Simulation summary

SevenNet-l3i5 (machine-learned potential) gives Pb₄MgSeTe₄ (I4/mmm) (remark: without LO-TO splitting) a maximum zone-center phonon frequency (no LO-TO splitting) of 248 cm^-1. PET-OMat-S (machine-learned potential) predicts that Hf₃Si₂ (P4/mbm) (remark: without LO-TO splitting) has a maximum zone-center phonon frequency (no LO-TO splitting) of 404 cm^-1. CHGNet 0.3.0 (machine-learned potential) gives MoZrTi2O8 (P422) (remark: without LO-TO splitting) a maximum zone-center phonon frequency (no LO-TO splitting) of 733 cm^-1. MACE-MPA-0 (machine-learned potential) gives Mg3Sc2O6 (R3m) (remark: without LO-TO splitting) a maximum zone-center phonon frequency (no LO-TO splitting) of 622 cm^-1. SevenNet-l3i5 (machine-learned potential) gives MnGeN₂ (P6₃/mmc) (remark: without LO-TO splitting) a maximum zone-center phonon frequency (no LO-TO splitting) of 743 cm^-1. PET-OMat-S (machine-learned potential) predicts that Ti₂Ni₇ (Fmmm) (remark: without LO-TO splitting) has a maximum zone-center phonon frequency (no LO-TO splitting) of 442 cm^-1. DFT (r2SCAN) predicts that Ag2PdO2 (Immm) (+1% biaxial strain in the (010) plane) (remark: without LO-TO splitting) has a maximum zone-center phonon frequency (no LO-TO splitting) of 472 cm^-1. PET-OMat-S (machine-learned potential) predicts that Cs₂BaClI₃ (Immm) (remark: without LO-TO splitting) has a maximum zone-center phonon frequency (no LO-TO splitting) of 208 cm^-1. PET-OMat-S (machine-learned potential) gives BaCd2Pd (Cmcm) (remark: without LO-TO splitting) a maximum zone-center phonon frequency (no LO-TO splitting) of 132 cm^-1. DFT (r2SCAN) gives RhCd₃Cu₄ (I4/mmm) (remark: without LO-TO splitting) a maximum zone-center phonon frequency (no LO-TO splitting) of 197 cm^-1. PET-MAD-S 1.6 (machine-learned potential) predicts that Ge₃Pb₄C₃ (R3m) (remark: without LO-TO splitting) has a maximum zone-center phonon frequency (no LO-TO splitting) of 1529 cm^-1. SevenNet-l3i5 (machine-learned potential) gives MgCdZn₄Se₆ (P3m1) (remark: without LO-TO splitting) a maximum zone-center phonon frequency (no LO-TO splitting) of 294 cm^-1. DFT (PBEsol) gives LaIrPb₂ (Cmcm) (remark: without LO-TO splitting) a maximum zone-center phonon frequency (no LO-TO splitting) of 177 cm^-1. MACE-MPA-0 (machine-learned potential) predicts that Ru₂Ga₂Ge (P3̄m1) (remark: without LO-TO splitting) has a maximum zone-center phonon frequency (no LO-TO splitting) of 232 cm^-1. PET-OMAD-S (machine-learned potential) gives Li2HgGeS3Se (Cm) (remark: without LO-TO splitting) a maximum zone-center phonon frequency (no LO-TO splitting) of 394 cm^-1. rev-vdW-DF2 predicts that LiGeBiSe₃ (P3m1) (remark: without LO-TO splitting) has a maximum zone-center phonon frequency (no LO-TO splitting) of 243 cm^-1. SevenNet-l3i5 (machine-learned potential) predicts that LaCoIn₄ (Cmcm) (remark: without LO-TO splitting) has a maximum zone-center phonon frequency (no LO-TO splitting) of 176 cm^-1. PET-OMat-S (machine-learned potential) predicts that TaMoB (Cmcm) (remark: without LO-TO splitting) has a maximum zone-center phonon frequency (no LO-TO splitting) of 593 cm^-1. SevenNet-l3i5 (machine-learned potential) gives Ba₇Bi₃S₂ (I4/mmm) (remark: without LO-TO splitting) a maximum zone-center phonon frequency (no LO-TO splitting) of 193 cm^-1. DFT-LDA gives Ni₂FeCo (I4̄m2) (remark: without LO-TO splitting) a maximum zone-center phonon frequency (no LO-TO splitting) of 282 cm^-1. DFT (r2SCAN) gives TlHgSbBr₆ (P312) (remark: without LO-TO splitting) a maximum zone-center phonon frequency (no LO-TO splitting) of 153 cm^-1. PET-MAD-S 1.6 (machine-learned potential) predicts that Cd₂Cu₂PAs (P6̄m2) (remark: without LO-TO splitting) has a maximum zone-center phonon frequency (no LO-TO splitting) of 263 cm^-1. PET-OMat-S (machine-learned potential) predicts that Al₇N₅P₂ (R3m) (remark: without LO-TO splitting) has a maximum zone-center phonon frequency (no LO-TO splitting) of 774 cm^-1. MACE-MPA-0 (machine-learned potential) gives Pb₃O₂Br₂ (C2/m) (remark: without LO-TO splitting) a maximum zone-center phonon frequency (no LO-TO splitting) of 359 cm^-1.